Simulation summary

In experiments on HgO (Pnma), the band gap is 2.19 eV (photoconductivity).
Task: estimate the DD-r2SCANH with spin-orbit coupling result for montroydite (HgO).
Answer: calculated band gap 2.86 eV

Q: What does r2SCAN meta-GGA give for W2CoNiSi2 (space group Cmcm) (no spin)?
A: The bulk modulus is 297 GPa.

Q: What does DFT (PBE) give for Ba₂ZnSb₂ (space group Ibam, no. 72)?
A: The density is 5.32 g/cm³, the energy above competing phases is -57 meV/atom and the cohesive energy is 2.95 eV/atom.

Task: estimate the r2SCAN meta-GGA result for Ni₄Be₂Al₃ (space group I4/mmm, no. 139).
Answer: formation energy -0.54 eV/atom

Task: estimate the r2SCAN meta-GGA result for CsPd₃Tl₅ (space group P6/mmm, no. 191).
Answer: density 9.17 g/cm³, cohesive energy 2.82 eV/atom and states at Fermi level 0.46 per eV per atom

Task: estimate the PBEsol+DMFT at 600 K with a fixed double counting, paramagnetic result for Co₄InSe₄ (space group Cmmm, no. 65) (double counting: fixed, kelvin: 600).
Answer: paramagnet's gap by DMFT 0.0 eV, mass enhancement by DMFT 2.2, electronic heat capacity coefficient γ by DMFT, per formula unit 87.4 mJ/(mol K²), paramagnet's largest lasting local moment along one axis by DMFT 1.0 μB and largest instantaneous local moment along one axis by DMFT 1.71 μB

As measured, TiBr3 (phase not stated) has a formation enthalpy of -548.5 kJ/mol (298 K).
Task: estimate the r2SCAN+U+rVV10 result for beta-TiBr₃.
Answer: formation energy -1.41 eV/atom

Task: estimate the r2SCAN+rVV10 result for Fe₃UO₆ (space group R-3, no. 148) (remark: the magnetic order is undecided).
Answer: largest atomic moment 3.74 μB, magnetisation 1.16 T and lead of parallel spins over the best other order 3 meV per magnetic atom